Computed values

According to PBEsol, cubic Cu3Ir (Pm-3m, No. 221) has an enthalpy of mixing ΔH_mix with respect to pure Fm-3m iridium and Fm-3m copper of 128.0 meV/atom, a Poisson's ratio (Voigt–Reuss–Hill average) of 0.361, an aggregate compressional wave velocity VP of 4.822 km/s, a shear sound speed (polycrystalline) of 2.246 km/s and a Debye characteristic temperature from elastic data of 327.9 K.